Calculated properties

formula	symmetry	case	method	remark	suppression of the phonon thermal conductivity at 300 K [%]	excess thermal resistivity at 300 K [m K/kW]
3C-SiC	F-43m	Rh on C's site, charge +1, no free-carrier scattering, 1e20 defects/cm³	PBEsol (partly with r2SCAN force constants) + T-matrix and Boltzmann transport	the same calculation in r2SCAN missed its lab check on dopants that give free carriers; the defect's scattering is probably a little low; may not be converged in the phonon mesh; from a small supercell, whose images affect the defect strongly	60	3.2